Calculated properties

AM05 run on monoclinic barium bismuthate (C2/m, #12), substitutional N on the O site (NO) (3-fold site), dopant: N, 8.33% finished: mean density of states in a window of roughly ±0.4 eV centred on E_F = 0.190 states/eV per atom
LDA run on tetragonal ordered Hf0.5Ti0.5N (P4/mmm, #123), substitutional W on the Hf site (WHf), dopant: W, 12.5% finished: mean density of states in a window of roughly ±0.4 eV centred on E_F = 0.377 states/eV per atom